According to PBEsol, a Cd-on-In substitution (site 1 of 2) in In$_{2}$Ga$_{3}$Al$_{3}$P$_{8}$ (#6) (substituted fraction x = 1/4) has a calculated widest gap in the density of states around E$_{F}$ of 1.121 eV and a calculated E$_{LUMO}$ − E$_{HOMO}$ of 0.000 eV.

According to r2SCAN, IrNi$_{3}$Ge$_{2}$ (#26) has an electronic DOS in a window of about ±0.4 eV centered on the Fermi energy of 0.387 states/eV per atom.